B1 InN, Mn(In), 1/16 substitution; GGA-PBE; a 4.686 Å; mean dopant-site bond length (CN = 6) 2.258 Å; ΔV/V (per-atom volumes) -1.388 %
NbAs (I4₁md), (1 1 0) face, film 6.1 angstroms in thickness; optB88-vdW (remark: doubtful: it includes the strain energy of another functional's geometry); surface energy γ 1.92 J/m^2